Calculated properties

Formula; Case; Method; Remark; Solute binding energy relative to a substitutional site in bulk Cu, negative if bound [eV]
Na at the Σ5 (310)[001] symmetric tilt grain boundary in fcc Cu; substituting for Cu 1.1 Å from the boundary plane, one solute atom per 0.81 nm²; DFT-r2SCAN; this method missed its lab check; -0.40